## SrNiPd4Sb3 (Amm2, No. 38), treated as non-magnetic
r2SCAN meta-GGA results
volume: 20 Å^3/atom

## MgBe4TeSe4 (P21)
HSEsol results
magnetic moment: 0.0 μB/atom

## BaMn4SiSb2 (P4/mmm, No. 123)
r2SCAN meta-GGA results
volume: 24 Å^3/atom

## beryllium molybdate (P3121, No. 152)
r2SCAN+U results
E_form: -2.3 eV per atom

## tribasic copper chloride (P21/m, No. 11)
r2SCAN+rVV10 results
density ρ: 3.69 g cm⁻³
formation energy with respect to competing phases: 6 meV per atom
atomization energy per atom: 3.74 eV per atom
experiment: density 3.6 g/cm³ (botallackite, approximate)

## LiCo2O4 (I41/amd, No. 141)
r2SCAN+U results
volume: 9 Å^3/atom

## Sr2MgMnO5 (Amm2, No. 38)
r2SCAN+U results
magnetic moment: 0.0 μB/atom

## Ra2MnReO6 (Fm-3m)
r2SCAN meta-GGA results
volume: 14 Å^3/atom